First-principles data

At the r2SCAN+rVV10 level, AgGaNb2S5 (space group P3m1) shows a crystallographic density Dx of 5.04 g/cc, an E_hull (compound itself excluded from the hull) of 47 meV atom⁻¹, a cohesive energy per atom of 4.89 eV atom⁻¹ and a density of states at the Fermi energy of 0.29 per eV per atom.
At the r2SCAN+rVV10 level, Cu3AlP2 (space group #160) shows a calculated band-gap energy of 0.00 eV.
At the r2SCAN+rVV10 level, AgAs3 (space group #122) shows a crystallographic density Dx of 5.72 g/cc, an E_hull (compound itself excluded from the hull) of 187 meV atom⁻¹, a cohesive energy per atom of 2.90 eV atom⁻¹ and a density of states at the Fermi energy of 0.03 per eV per atom.
According to DFT-HSE06, YSc2N3 (space group P-3m1) has a calculated band-gap energy of 0.90 eV.
At the DFT-r2SCAN level, Mn2Ga (space group #139) shows a crystallographic density Dx of 6.85 g/cc, an E_hull (compound itself excluded from the hull) of 51 meV atom⁻¹, a cohesive energy per atom of 3.24 eV atom⁻¹ and a density of states at the Fermi energy of 0.81 per eV per atom.
At the DFT-r2SCAN level, BaBe12Zn (space group Fm-3c) shows an E_f of 0.10 eV atom⁻¹.
At the DFT-r2SCAN level, Pb2PoS (space group #164) shows a crystallographic density Dx of 8.50 g/cc, an E_hull (compound itself excluded from the hull) of 95 meV atom⁻¹, a cohesive energy per atom of 3.11 eV atom⁻¹ and a density of states at the Fermi energy of 0.00 per eV per atom.
At the DFT-HSE06 level, CaPbSb2O8 (space group #2) shows a calculated lowest direct bandgap of 2.09 eV.
According to DFT-r2SCAN, HfTiN (space group Cmmm) has a crystallographic density Dx of 9.64 g/cc, an E_hull (compound itself excluded from the hull) of 19 meV atom⁻¹, a cohesive energy per atom of 6.67 eV atom⁻¹ and a density of states at the Fermi energy of 0.42 per eV per atom.
According to r2SCAN+rVV10, AgBiRuO4 (space group #2) has a V/N of 13.4 A^3/atom.
At the r2SCAN+rVV10 level, SiAs2S5 (space group P-421m) shows a crystallographic density Dx of 2.61 g/cc, an E_hull (compound itself excluded from the hull) of 44 meV atom⁻¹ and a cohesive energy per atom of 3.64 eV atom⁻¹.
According to DFT-PBEsol, Ni3PdH (space group Pm-3m) has an E_f of -0.01 eV atom⁻¹.
At the r2SCAN+rVV10 level, GaSn2Sb (space group #31) shows a magnetic moment of 0.00 μB per atom.
At the DFT-r2SCAN level, Cm2Zr2O7 (space group #227) shows an E_f of -3.66 eV atom⁻¹.
According to DFT-r2SCAN, TiNbVSn (space group #129) has a B0 of 136 GPa.
According to DFT-r2SCAN, Cu2RhTiO6 (space group #166) has an E_f of -1.38 eV atom⁻¹.